At the DFT (PBEsol) level, the (11-20) surface of PbSnSeTe (R3m) (4.4 Å film) shows an average nearest-neighbor distance ⟨d_NN⟩ of 2.809 Å, a distance between the top and bottom atomic planes of the slab of 2.208 Å and a minimum distance between any two atoms of 2.728 Å.
According to DFT (PBE), the (100) surface of RuGeS (Pmn21) (4.5 Å film) has an average nearest-neighbor distance ⟨d_NN⟩ of 2.340 Å, a distance between the top and bottom atomic planes of the slab of 3.318 Å and a minimum distance between any two atoms of 2.278 Å.
At the PBE+D3(BJ) level, a two-dimensional structure of monoclinic InSb3Te6 (Cm) (2-layer-thick film) shows an average nearest-neighbor distance ⟨d_NN⟩ of 2.991 Å, a thickness d from the bottommost to the topmost atom of 17.31 Å and an average layer-to-layer distance of 9.969 Å.
According to DFT (PBEsol), a (100) slab of InGaO3 (thickness ≈ 13 Å, indices referred to the ordered cell, Al substituted for the outermost In) has an average nearest-neighbor distance ⟨d_NN⟩ of 1.880 Å, a thickness d from the bottommost to the topmost atom of 10.01 Å and a d_NN between a substituted site and the rest of the film of 1.806 Å.